Simulation summary

Formula; Case; Functional; Remark; Result
amorphous InGaZnO4 (cooled at 270 K/ps); "O atom (bonded to 1 Ga and 3 Zn; 2.51 Å from the defect) at interstitial H (charge -1; as H on metal; nearest metals Ga at 1.8 Å, Zn at 1.8 Å, Zn at 2.0 Å, Ga at 2.7 Å and In at 3.5 Å)"; r2SCAN; "not checked against measurements; a learned potential made the glass; usually not the lowest form at this charge; without the cell's charged background, about 0.2 eV higher per unit of positive charge; with the core hole its sign may differ"; "initial-state O 1s binding-energy shift (relative to its element's mean in the defect-free film) -0.22 eV; initial-state O 1s binding-energy shift (relative to the same atom without the defect) -0.16 eV"
low-cristobalite SiO2(101) (OCH3 coverage: 4.9 nm⁻²); "band of the Si-O stretch of O bonded to C and Si (mixed with the motion of the slab's own bonds; O-C stretch of CH3 bonded to O; 8 modes per cell), 1.6 nm² per periodic cell"; r2SCAN+rVV10; "such values missed their lab check in r2SCAN+rVV10; less sure, as it couples to atoms that were held"; "harmonic wavenumber (intensity-weighted mean) 834 cm-1; harmonic wavenumber with D in place of H 798 cm-1"
gaseous SbI; name: antimony monoiodide; binary-encounter-Bethe (BEB) theory on Hartree-Fock orbitals with an ωB97M-V threshold; not checked against measurements; "total electron-impact ionization cross section at 10 eV 0.735 Å²; total electron-impact ionization cross section at 12 eV 2.03 Å²; total electron-impact ionization cross section at 15 eV 4.28 Å²; total electron-impact ionization cross section at 20 eV 6.93 Å²; total electron-impact ionization cross section at 30 eV 9.63 Å²; total electron-impact ionization cross section at 50 eV 10.7 Å²"
TiO2 in the rutile structure with Ti partially replaced by Sc and Ta (2 and 2, respectively, in 8 formula units); lowest arrangement found, stress-free, space group Imma; r2SCAN+rVV10; not checked against measurements; largest displacement of O from its ideal site 0.09 Å
gas-phase reaction [Mo(NMe2)5]2 → 2 Mo(NMe2)5; -; r2SCAN-D4//PBE0-D3(BJ); "not checked against measurements; a ground state's spin is unsure; the dimer is a loose pair"; dissociation enthalpy at 298 K 24.9 kJ/mol
bare molybdenum(110); "reaction Mo(MeCp)(CO)2(NO) → O* + C8H7MoNO2* (Mo(MeCp)(CO)2(NO) = dicarbonyl(methylcyclopentadienyl)(nitrosyl)molybdenum) at a full inhibitor layer of acetylacetone (enol) (bound by Hacac → C5H7O2* + ½ H2; 3.3 per nm²), less one molecule per cell,, 1.54 nm² supercell, gas pressure 10 Pa"; transition-state theory on optB88-vdW//r2SCAN+rVV10; "not checked against measurements; a spectator ligand has slipped on or left its metal; from a constrained structure, not a true saddle; with estimated vibrations"; log10 of the rate constant of the reaction from the adsorbed state in s⁻¹ (250 °C) 11.4
adsorbate-free (111) surface of CoSi2 with Si/Co/Si as its top three atomic layers; "surface Co atom (bonded to 7 Si, and to Ta of the adsorbate; 0.3 Å below the adsorbate-free surface's top heavy atom) beside intact adsorbed TaCl5, adsorbed at an areal density of 0.91/nm²"; r2SCAN on r2SCAN+rVV10 geometries; at best metastable, as a reacted form is lower; "Bader charge of Co (ground state) -1.17 e; Bader charge of Co (with the core hole, counting its charge) -0.89 e"
the reaction COH* → CO* + H* on Ni(111); -; RPBE//rev-vdW-DF2; -; activation barrier from the adsorbed reactant 1.08 eV
(001) superlattice composed of the perovskites SrTiO3 and BaZrO3; 2 and 2 cation planes in turn, stress-free, space group Pc, pseudocubic axes a ≤ b; PBEsol on r2SCAN+rVV10 geometries; this method missed its lab check; "optical permittivity along a 5.05; optical permittivity along b 5.05; optical permittivity along c 5.31"
monolayer Bi2Se3 on a polar monolayer of α-In2Se3; 1×1 on 1×1 cells, the polar layer strained to fit, the polar layer's dipole away from Bi2Se3, which lies on its sixfold side; optB86b-vdW; not checked against measurements; "valence band maximum relative to the vacuum above -6.011 eV; conduction band minimum relative to the vacuum above -5.577 eV"
NbSi2(s) formation via NbF5(g) + 13/4 Si3H8(g) → NbSi2(s) + 5/4 SiF4(g) + 13/2 SiH4(g); -; ωB97M-V with measured sublimation enthalpies and rev-vdW-DF2's formation energy of the solid; this method missed its lab check; reaction enthalpy at 298 K -5.89 eV
bare Ru(0001); "reaction RuCpEt(CO)2 → Ru(C5H5)Et(CO)* + CO* (RuCpEt(CO)2 = dicarbonyl(cyclopentadienyl)(ethyl)ruthenium) at a full inhibitor layer of aniline (bound by aniline → C6H6N* + ½ H2; 1.9 per nm²), less one molecule per cell,, 1.57 nm² cell, gas at 10 Pa"; transition-state theory on r2SCAN+rVV10; "not checked against measurements; with estimated vibrations"; "log10 of the prefactor of the reaction from the adsorbed state in s⁻¹ (250 °C) 13.1; log10 of the rate constant of the reaction from the adsorbed state in s⁻¹ (250 °C) 11.0"